DFT results

Formula, Space group, Case, Theory, Electron affinity (EA) [eV]
ZrSSe(1 1 0) slab, #74, 5.3 Å film, HSE06@PBE, 4.1
ordered Mg₀.₅Zn₀.₅O(112̄0) slab, #156, 8.2 Å film, PBE+D3, 3.3